{"compound": "w-aluminium nitride", "system": "Si-vacancy pair (Si_Al–V_Al), charge +1, spin 3/2, about C1 symmetry, nucleus: Al with 4 N at 1.86 to 1.92 Å, 4.6 Å from the atom with the most spin", "method": "r2SCAN on HSE06 geometries", "remark": "the ground state is unsure", "²⁷Al CQ [MHz]": -4.67, "Voronoi spin population of the atom [electrons]": -0.004}